Simulation summary

Compound	Symmetry	Case	Theory	Remark	Result
β-Si3N4(0001) with 6.0 NH2 and 6.0 NH per nm²	-	C atom (in C4H12N2Sb; bonded to 3 H and N; one of 4 alike) of the adsorbed product of the step N-H* + Sb(NMe2)3 → N-Sb(NMe2)2* + HNMe2, coverage 0.67 per nm²	r2SCAN on r2SCAN+rVV10 geometries	the product may have lower forms	net Bader charge of the carbon atom in the ground state 0.37 e; max–min spread in initial-state C 1s chemical shifts among like atoms 0.24 eV
cleavage of surface-bound AlH into adsorbed Al and H atoms on the Al-terminated (10-11) facet of Ni2Al3	-	-	harmonic transition-state theory on r2SCAN+rVV10//rev-vdW-DF2	the same calculation in rev-vdW-DF2 missed its lab check on barriers	log10 of the forward rate coefficient in s⁻¹ at 200 °C 6.6; log10 of the forward rate coefficient in s⁻¹ at 300 °C 7.8; log10 of the forward rate coefficient in s⁻¹ at 400 °C 8.5; log10 of the site-normalized backward rate constant in s⁻¹ at unit coverages, 300 °C 6.2
Ru(0001), with a quarter layer of O in hcp hollows (2×2)	-	band of the Ru-O stretch of O bonded to Mo and Ru (one mode per cell) at the reacting site after the step MoO2Cl2 → MoO2Cl* + Cl*, 1.0 nm² cell	GGA-PBEsol	the product may have lower forms	average length of the stretching bonds 2.097 angstrom
SiH2(NEt2)2 adsorbed on bare Pd(111)	-	intact molecule, surface coverage 0.61 nm^-2	r2SCAN+rVV10	this method missed its lab check; at best metastable, as a reacted form is lower in r2SCAN+rVV10	adsorption energy E_ads (negative = exothermic) -1.72 eV
5-coordinated surface site of ScF3 (100)	-	reaction Sc(C2H5)* + F* + Zn(C2H5)2(g) → Sc(C2H5)2* + ZnF(C2H5)(g) at a top Sc atom (originally bonded to 5 F), surface unit cell of 1.62 nm²	RPBE//r2SCAN+rVV10	not checked against measurements; includes a rearrangement of the surface	energy of reaction for ligand uptake 2.01 eV
gas-phase Ga(CH3)3 + SiF4 ligand-exchange product complex before dissociation into Ga(CH3)2F and SiF3CH3	-	spin singlet	ωB97X-D3(BJ)	-	distance between the Ga and C atoms whose bond is broken in the reaction 4.17 angstrom; Mayer bond order of the reaction's scissile Ga–C bond 0.00; distance between the Si and F atoms whose bond is broken in the reaction 2.91 angstrom; Mayer bond order of the reaction's scissile Si–F bond 0.06; d(Ga–F) for the bond formed by the reaction 1.81 angstrom; Mayer bond order (MBO) of the Ga–F bond created during the reaction 0.80
zinc-blende GaP	F-43m	P on Ga's site, charge -1, spin 1/2, about C3v symmetry, nucleus: Ga with 4 P at 2.32 to 2.38 Å, 4.66 Å from the atom with the most spin, mean of 3 alike	PBEsol on HSE06 geometries	the isotropic part lacks core polarization	⁶⁹Ga isotropic hyperfine coupling -4.72 MHz; dipolar hyperfine coupling T(⁶⁹Ga) (A∥ = A_iso + 2T) 0.33 MHz
thermal-mode ALD of Ti5Si3, step 1 TiCl4, step 2 SiH4, step 3 H2, on the Ti5Si3(0001) growth surface with both Si and Ti in the terminating layer	-	doses: 10 Pa for 2 s then 100 Pa for 10 s then 100 Pa for 10 s, with 5 s purges	a mean-field microkinetic model on r2SCAN+rVV10//rev-vdW-DF2 (worse than guessing on published processes)	this model missed its lab check; some by-products' volatility is assumed; self-limited growth, off the film's composition	net Si atom uptake per ALD cycle at 300 °C 4.8 atoms/nm²; net Ti atom uptake per ALD cycle at 300 °C 2.9 atoms/nm²; net Si atom uptake per ALD cycle at 400 °C 5.4 atoms/nm²; net Ti atom uptake per ALD cycle at 400 °C 2.7 atoms/nm²
wurtzite-type ZnO with sodium substituted on 25% and aluminum on 25% of the cation sites	-	0 GPa, Zn24Na12Al12O48 quasirandom supercell, single configuration, one polar domain	r²SCAN	not checked against measurements	33 component of the piezoelectric stress tensor e 1.26 C m⁻²; 31 component of the piezoelectric stress tensor e -0.43 C m⁻²; 15 component of the piezoelectric stress tensor e -0.37 C m⁻²; effective thin-film piezoelectric coefficient e31,f -1.08 C m⁻²
surface step SiCl4* → SiCl3* + Cl* on the Ni termination of δ-Ni2Si(100) (cell axes b < a < c) covered beforehand with 2.9 PF3 per nm²	-	1.05 nm² surface supercell	harmonic transition-state theory on RPBE//rev-vdW-DF2	the layer rearranges into a higher form than its reference, and a lower one may exist; the saddle is mainly another motion than the bond's breaking; the reactant is unbound in this method, so this means little	log10 of the forward rate coefficient in s⁻¹ at 200 °C 3.0; log10 of the forward rate coefficient in s⁻¹ at 300 °C 4.6; log10 of the forward rate coefficient in s⁻¹ at 400 °C 5.7
(La, V) co-doped monoclinic HfO2 (P21/c) with 3.12% La and 3.12% V on the cation sites	-	unstressed, disorder represented by a single Hf30LaVO64 quasirandom cell	HSE06 on r2SCAN+rVV10 geometries	not checked against measurements	highest occupied state relative to that of the ferroelectric Pca2_1 phase (anion alignment) -0.06 eV; ΔE_CBM vs polar Pca21 phase (anion alignment) -0.19 eV
monoclinic As2Se3	P21/c	W on As's site, on the 4e site with 3 Se neighbours at a mean 2.43 Å	DD-RSH-CAM	a lower state may be missing; spin-orbit coupling matters here, and is left out; less sure for a partly filled d or f shell	(2+/+) double donor level above the valence band 0.57 eV; (2+/+) double donor level below the conduction band 1.59 eV; (+/0) donor level above the valence band 0.87 eV; (+/0) donor level below the conduction band 1.29 eV; (0/-) acceptor level above the valence band 1.50 eV; (0/-) acceptor level below the conduction band 0.65 eV